Computed values

Within r²SCAN, CaAl2Te4 in I422 is found to have a shear elastic modulus of 13 GPa and a Young's modulus of 33 GPa.

Sr3PbAl2Sb2O12 in Pn-3m was studied in r²SCAN, where its shear elastic modulus equals 113 GPa and its Young's modulus equals 279 GPa.

Within r²SCAN, AcTcGe3 in Pm-3n is found to have a shear elastic modulus of 30 GPa and a Young's modulus of 81 GPa.

Within r²SCAN, molybdenum trioxide in Fdd2 is found to have a shear elastic modulus of 11 GPa and a Young's modulus of 29 GPa.

Within r²SCAN, Ni5Pd4 in Immm is found to have a shear elastic modulus of 76 GPa and a Young's modulus of 201 GPa.

Within r2SCAN+rVV10, CsHf6Te2 in I4/mmm is found to have a shear elastic modulus of 41 GPa and a Young's modulus of 102 GPa.

Within r2SCAN+rVV10, Rh4Zn2SnGe in P4/mmm is found to have a shear elastic modulus of 74 GPa and a Young's modulus of 199 GPa.

CuVO4 in Imma was studied in r2SCAN+U, where its shear elastic modulus equals 50 GPa and its Young's modulus equals 126 GPa.

Within r2SCAN+rVV10, Sc9Bi5O5 in P4/n is found to have a shear elastic modulus of 43 GPa and a Young's modulus of 112 GPa.

Ca7Mn8Si17O48 in P1 was studied in r2SCAN+U, where its shear elastic modulus equals 51 GPa and its Young's modulus equals 129 GPa.

Within r2SCAN+U+rVV10, NiV2F12 in R-3 is found to have a shear elastic modulus of 18 GPa and a Young's modulus of 44 GPa.

Within GGA-PBEsol, CeZr2C2N in P4/nmm is found to have a shear elastic modulus of 118 GPa and a Young's modulus of 294 GPa.

Within r²SCAN, Ti12Si17As7 in Amm2 is found to have a shear elastic modulus of 105 GPa and a Young's modulus of 251 GPa.

Within r²SCAN, Ca3Ir4Ge13 in Pm-3n is found to have a shear elastic modulus of 61 GPa and a Young's modulus of 155 GPa.

Within r²SCAN, antiperovskite PtCu3N is found to have a shear elastic modulus of 63 GPa and a Young's modulus of 171 GPa.

TlYMgS3 in Cmcm was studied in r2SCAN+rVV10, where its shear elastic modulus equals 15 GPa and its Young's modulus equals 39 GPa.

PtPb2Bi2 in P4bm was studied in r2SCAN+rVV10, where its shear elastic modulus equals 16 GPa and its Young's modulus equals 44 GPa.

Within r2SCAN+rVV10, Na17CaMg18RhBi17 in Cm is found to have a shear elastic modulus of 16 GPa and a Young's modulus of 39 GPa.

ordered MgTe0.08S0.92 in Immm was studied in r²SCAN, where its shear elastic modulus equals 45 GPa and its Young's modulus equals 111 GPa.

Within r2SCAN+rVV10, AsS7 in P1 is found to have a shear elastic modulus of 4 GPa and a Young's modulus of 11 GPa.

Zr4O3 in R-3m was studied in GGA-PBEsol, where its shear elastic modulus equals 69 GPa and its Young's modulus equals 180 GPa.

Y2O2(O2) in C2/m was studied in r2SCAN+rVV10, where its shear elastic modulus equals 45 GPa and its Young's modulus equals 123 GPa.

MgIrAl2 in Fm-3m was studied in r2SCAN+rVV10, where its shear elastic modulus equals 47 GPa and its Young's modulus equals 127 GPa.

AuIn3P2Te2 in P-4m2 was studied in r2SCAN+rVV10, where its shear elastic modulus equals 21 GPa and its Young's modulus equals 56 GPa.